Computed values

formula & space group & method & result \\
\hline
GaAl3N4 & #6 & DFT (r2SCAN) & shear modulus 127 GPa; Young's modulus 317 GPa; Poisson ratio 0.25; density 4.03 g/cm³; hydrostatic bulk modulus 207 GPa; universal anisotropy index 0.06 \\
TaTeS & #11 & r2SCAN+rVV10 & elastic constant (C44) 18.1 GPa; elastic constant (C55) 7.3 GPa; elastic constant (C66) 50.2 GPa; elastic constant (C15) -1.3 GPa; elastic constant (C25) -4.3 GPa; elastic constant (C35) 4.0 GPa \\